| Formula | Symmetry | Functional | Poisson's ratio (Voigt–Reuss–Hill average) | Longitudinal sound velocity v$_l$ (polycrystalline) [km s⁻¹] | S-wave velocity of the polycrystalline material [km s⁻¹] | θ$_D$^el [K] |
|---|---|---|---|---|---|---|
| Hf$_6$Ga$_2$N | Fm-3m | PET-OMat-S (machine-learned potential) | 0.359 | 3.908 | 1.835 | 232.5 |
| Yb$_6$O$_6$SeS$_2$ | P-31m | DFT (PBEsol) | 0.266 | 5.085 | 2.871 | 382.8 |